Calculated properties

Within r²SCAN, an O atom (bonded to 1 In, 1 Ga and 1 Zn; 3.16 Å from the defect) at an O vacancy holding one H (charge +1; as H on metal; the missing O was bonded to 3 In; nearest metals In at 2.1 Å, In at 2.1 Å, In at 2.2 Å, Zn at 2.9 Å and Ga at 3.4 Å) in amorphous InGaZnO4 (cooled at 3 K/ps) (remark: such values missed their lab check; a learned potential made the glass) is found to have a C_Q (e²qQ/h) of ¹⁷O of 4.11 MHz and a quadrupolar asymmetry of 0.47.